DFT results

amorphous SiO2 with 4.1 OH/nm², reaction O-H* + Mo(MeCp)(CO)2(NO) → O-Mo(CO)2(NO)* + MeCpH (Mo(MeCp)(CO)2(NO) = dicarbonyl(methylcyclopentadienyl)(nitrosyl)molybdenum) at a full inhibitor layer of (dimethylamino)trimethylsilane (bound by SiMe3(NMe2) + H* → SiC3H9* + C2H7N; 2.8 per nm²), less one molecule per cell,, 1.45 nm² surface unit cell, gas-phase pressure of 10 Pa | transition-state theory on optB88-vdW//r²SCAN+rVV10 (remark: not checked against measurements; from a constrained structure, not a true saddle; includes a rearrangement of the surface; one patch of a glass that a learned potential made; the slab has a lower form; with estimated vibrations) | log10 of the net turnover frequency in s⁻¹ at 150 °C, neglecting competing reactions -5.3 | log10 of the net turnover frequency in s⁻¹ at 250 °C, neglecting competing reactions -4.1 | log10 of the net turnover frequency in s⁻¹ at 350 °C, neglecting competing reactions -3.6
clean W(110), reaction AlEt3 → C6H14Al* + H* (by C-H scission; AlEt3 = triethylaluminium) at a full inhibitor layer of butanethiol (bound by BuSH → C4H9S* + ½ H2; 6.1 per nm²), less one molecule per cell,, 1.48 nm² surface unit cell, gas-phase pressure of 10 Pa | transition-state theory on r²SCAN+rVV10 (remark: not checked against measurements; assumes that the H is carried off; from a constrained structure, not a true saddle; the inhibitors move aside, over an unknown barrier; the reference layer relaxed to a lower form; the top may be a constrained point on the way into the layer; with estimated vibrations) | log10 of the net turnover frequency in s⁻¹ at 150 °C, neglecting competing reactions -8.6 | log10 of the net turnover frequency in s⁻¹ at 250 °C, neglecting competing reactions -7.6 | log10 of the net turnover frequency in s⁻¹ at 350 °C, neglecting competing reactions -6.9